crystal	symmetry	case	theory	remark	computed bandgap [eV]	observed
VLi<sub>7</sub>As<sub>4</sub>	C2/c, monoclinic	-	rSCAN	-	1.12	-
Ta<sub>2</sub>S<sub>5</sub>	Pmmn, orthorhombic	-	HSEsol	-	1.86	-
InScYN<sub>3</sub>	Imm2, orthorhombic	-	GGA-PBEsol	-	1.11	-
GeSi<sub>3</sub>C<sub>6</sub>	R3m, rhombohedral	P = 8 GPa	vdW-DF-cx	-	0.00	-
MoZrC<sub>2</sub>	P4/mmm, tetragonal	+0.75% [001] uniaxial strain	GGA-PBEsol	-	0.00	-
ZrHfSr<sub>2</sub>O<sub>6</sub>	P4/m, tetragonal	at the lattice parameters of Sr<sub>2</sub>HfTiO<sub>6</sub>	GGA-PBEsol	-	3.50	-
VTa<sub>3</sub>O<sub>10</sub>	Pm, monoclinic	P = 10 GPa	optB88-vdW+U	-	1.90	-
In<sub>2</sub>Zn	I4/mcm, tetragonal	+1.6% [001] uniaxial strain	GGA-PBE	-	0.00	-
AlGaLu<sub>2</sub>O<sub>6</sub>	Cm, monoclinic	-	GGA-PBEsol	-	3.14	-
Ga<sub>2</sub>TeS	Fmmm, orthorhombic	P = 1.5 GPa	GGA-PBEsol	-	0.00	-
P<sub>2</sub>O<sub>3</sub>	Fd-3m, cubic	-	rev-vdW-DF2	-	4.10	-
Ga2Al2P3As	Pm	+3.6% biaxial strain in the (100) plane, other dimensions held	rSCAN	-	1.33	-
RbOH	Cmcm, orthorhombic	+4.5% shear, axes [010] and [001]	TPSS	doubtful: it relaxed to a cell whose proportions differ from the given one's by over 8%	3.21	-
ZrO<sub>2</sub>	P4<sub>2</sub>/nmc, tetragonal	-	PBE0	-	6.49	band gap = 5.8 eV (tetragonal)
Ag<sub>2</sub>BaSe<sub>2</sub>	P-3m1, trigonal	at the lattice parameters of BaAg<sub>2</sub>S<sub>2</sub>	r²SCAN	-	1.15	-
TaCa<sub>2</sub>ScO<sub>6</sub>	Pmm2, orthorhombic	at the lattice parameters of ScPb<sub>2</sub>TaO<sub>6</sub>	r2SCAN+rVV10	-	3.24	-
GeSnS<sub>3</sub>Se	P3m1, trigonal	-	HSE	-	0.76	-
NbTaY<sub>2</sub>O<sub>8</sub>	C2, monoclinic	ε<sub>biax</sub> = -2.25% in the (100) plane	HSE06@PBE	-	5.70	-
W<sub>2</sub>K<sub>3</sub>OBr<sub>10</sub>	I4/mmm, tetragonal	-	DFT-LDA	-	0.00	-
Cr3GaP	Pm-3m	-	GGA-PBEsol	-	0.00	-
Sn<sub>2</sub>AgMg<sub>2</sub>	I4<sub>1</sub>/amd, tetragonal	ε<sub>biax</sub> = +0.75% in the (100) plane	GGA-PBE	-	0.00	-
AuCuO<sub>2</sub>	R-3m, rhombohedral	P = 4 GPa	r²SCAN	-	0.00	-
Ni<sub>2</sub>PtCoSi<sub>4</sub>	Pm, monoclinic	ε<sub>biax</sub> = -2% in the (001) plane	r²SCAN	-	0.00	-
MoSeTe	P-6m2, hexagonal	P-6m2 site ordering, fraction of unlike pairs = 7%	PBE0@PBE	-	1.34	-